{"compound": "YAsO3", "space_group": "R3m, No. 160", "method": "TASK", "effective mass of electrons [m0]": 1.10}
{"compound": "Mg3O2Se", "space_group": "Immm, No. 71", "method": "r2SCAN+D3(BJ)", "effective mass of electrons [m0]": 0.27}
{"compound": "SnHfO3", "space_group": "R3m, No. 160", "method": "GGA-PBEsol", "effective mass of electrons [m0]": 0.38}
{"compound": "Mg4STe3", "space_group": "Cm, No. 8", "method": "HSE", "effective mass of electrons [m0]": 0.23}